| formula | space group | theory | remark | highest-frequency Γ mode without LO–TO splitting [1/cm] |
|---|---|---|---|---|
| monoclinic Ca2Ni2Ge | C2/c, #15 | DFT (PBEsol) | without LO-TO splitting | 248 |
| tetragonal TiAgAl2 | P4mm, #99 | PET-OMat-S (machine-learned potential) | without LO-TO splitting | 296 |
| SrMg2PtGa | I4mm | SevenNet-0 (machine-learned potential) | without LO-TO splitting | 228 |
| La4RuZn2 | C2/m | DFT (PBEsol) | without LO-TO splitting | 205 |
| monoclinic Ag2HgSiSeTe3 | Cm, #8 | PET-OMat-S (machine-learned potential) | without LO-TO splitting | 373 |
| monoclinic Na3VBr6 | C2, #5 | PET-OMat-S (machine-learned potential) | without LO-TO splitting | 241 |
| orthorhombic ordered ZnGa1.5Al1.5 | Immm, #71 | SevenNet-0 (machine-learned potential) | without LO-TO splitting | 174 |
| trigonal Sr6Rh2Ag | P-31m, #162 | SevenNet-0 (machine-learned potential) | without LO-TO splitting | 141 |
| SrHfB2C2 | P-3m1 | DFT (PBEsol) | without LO-TO splitting | 870 |
| IrCo4 | I4/mmm | PET-OMat-S (machine-learned potential) | without LO-TO splitting | 245 |
| MnFe2CoNi2 | P4mm | PET-OMat-S (machine-learned potential) | without LO-TO splitting | 278 |
| triclinic Mg2Pt3Pd8 | P-1, #2 | PET-MAD-S 1.6 (machine-learned potential) | without LO-TO splitting | 272 |
| tetragonal Ta5Rh4Pt | P4/mmm, #123 | DFT (PBEsol) | without LO-TO splitting | 201 |
| tetragonal HfTi2Ge2 | P4/mbm, #127 | PET-OMAD-S (machine-learned potential) | without LO-TO splitting | 291 |
| tetragonal CaY2Cu | P4/mmm, #123 | DFT (PBEsol) | without LO-TO splitting | 144 |
| tetragonal ZrTiPd | P4/mmm, #123 | DFT (PBEsol) | without LO-TO splitting | 279 |
| tetragonal Y3Co2Zn | P4/mmm, #123 | PET-OMat-S (machine-learned potential) | without LO-TO splitting | 182 |
| MgMnZn6 | Amm2 | PET-OMat-S (machine-learned potential) | doubtful: it relaxed to a cell whose proportions differ from the given one's by over 8%; without LO-TO splitting | 277 |
| trigonal MnIr3Al2 | P-3m1, #164 | MACE-MPA-0 (machine-learned potential) | without LO-TO splitting | 314 |
| tetragonal La5Ag4Sn | P4/mmm, #123 | DFT (PBEsol) | without LO-TO splitting | 134 |
| cubic RhPtGe | F-43m, #216 | DFT (PBEsol) | without LO-TO splitting | 248 |
| RbSnCl3 | Amm2 | PET-OMat-S (machine-learned potential) | doubtful: it relaxed to a cell whose proportions differ from the given one's by over 8%; without LO-TO splitting | 198 |
| hexagonal Sc3RhAl3Si2 | P-62m, #189 | SevenNet-l3i5 (machine-learned potential) | without LO-TO splitting | 348 |
| rhombohedral HgIn4P4S | R3m, #160 | DFT (PBEsol) | without LO-TO splitting | 331 |
| ZrPd2Au | I4/mmm | EAM (force field) | without LO-TO splitting | 196 |
| tetragonal MgLaIrSi2 | I-4m2, #119 | MACE-MPA-0 (machine-learned potential) | without LO-TO splitting | 366 |
| Nb2WRuO8 | Cmmm | PET-OMat-S (machine-learned potential) | without LO-TO splitting | 835 |
| Au4Ag | C2/m | DFT (PBEsol) | without LO-TO splitting | 147 |
| monoclinic PdNi | C2/m, #12 | DFT (PBEsol) | without LO-TO splitting | 265 |
| orthorhombic Rb2PdCl3I | Amm2, #38 | PET-OMat-S (machine-learned potential) | without LO-TO splitting | 306 |
| LiTaCoAl | F-43m | PET-OMat-S (machine-learned potential) | without LO-TO splitting | 488 |
| FeCo3Pt | P21/m | PET-OMat-S (machine-learned potential) | without LO-TO splitting | 245 |